DFT results

We ran DD-PBE0 on HSE06 geometries on a Cu_Si center in 4H-SiC (P63mc) (4H polytype, charge -2, spin 1/2, on the hexagonal site of Si, about Cs symmetry, nucleus: C with 4 Si at 1.88 to 1.90 Å, 4.76 Å from the atom with the most spin, mean of 4 alike) and found that its isotropic ¹³C hyperfine coupling a is 3.32 MHz, its axial ¹³C hyperfine coupling b (A∥ = a + 2b) is 1.03 MHz and its net spin on the atom (in its Voronoi cell) is 0.008 electrons.